Calculated properties

* amorphous In-Ga mixed oxide with a molar In-to-Ga ratio of 3:1, O atom (bonded to 3 In; 2.56 Å from the defect) at interstitial H (charge -1; as H on metal; nearest metals In at 1.8 Å, In at 1.9 Å, Ga at 2.8 Å, In at 3.1 Å and In at 3.4 Å): r²SCAN (remark: not checked against measurements; a learned potential made the glass; usually not the lowest form at this charge; without the cell's charged background, about 0.2 eV higher per unit of positive charge; with the core hole its sign may differ) initial-state O 1s binding-energy shift (relative to its element's mean in the defect-free film) -0.75 eV, initial-state O 1s binding-energy shift (relative to the same atom without the defect) -0.21 eV
* amorphous In-Zn mixed oxide with a molar In-to-Zn ratio of 5:1, O atom (bonded to 3 In; to 3 In and 1 Zn without the defect; 3.06 Å from the defect) at interstitial H (charge -1; as H on metal; nearest metals In at 1.9 Å, In at 2.0 Å, Zn at 2.7 Å, In at 2.9 Å and In at 3.5 Å): r²SCAN (remark: not checked against measurements; a learned potential made the glass; usually not the lowest form at this charge; includes a lasting rearrangement of the glass; without the cell's charged background, about 0.2 eV higher per unit of positive charge; with the core hole its sign may differ) initial-state O 1s binding-energy shift (relative to its element's mean in the defect-free film) -0.54 eV, initial-state O 1s binding-energy shift (relative to the same atom without the defect) -0.30 eV
* amorphous In-Ga mixed oxide with a molar In-to-Ga ratio of 1:5, O atom (bonded to 1 In and 2 Ga; 3.48 Å from the defect) at interstitial H (charge +1; as a hydroxyl; nearest metals Ga at 2.5 Å, Ga at 2.6 Å, In at 2.8 Å, Ga at 2.8 Å and In at 2.9 Å): r²SCAN (remark: not checked against measurements; a learned potential made the glass; without the cell's charged background, about 0.2 eV higher per unit of positive charge; with the core hole its sign may differ) initial-state O 1s binding-energy shift (relative to its element's mean in the defect-free film) 0.17 eV, initial-state O 1s binding-energy shift (relative to the same atom without the defect) 0.06 eV
* amorphous Ga-Zn oxide (Ga:Zn = 1:2), O atom (bonded to 4 Zn; 3.31 Å from the defect) at an O vacancy holding one H (charge +1; as H on metal; the missing O was bonded to 1 Ga and 2 Zn; nearest metals Ga at 1.8 Å, Zn at 1.9 Å, Zn at 2.4 Å, Zn at 3.3 Å and Zn at 3.4 Å): r²SCAN (remark: not checked against measurements; a learned potential made the glass; without the cell's charged background, about 0.2 eV higher per unit of positive charge; with the core hole its sign may differ) initial-state O 1s binding-energy shift (relative to its element's mean in the defect-free film) 0.08 eV, initial-state O 1s binding-energy shift (relative to the same atom without the defect) 0.10 eV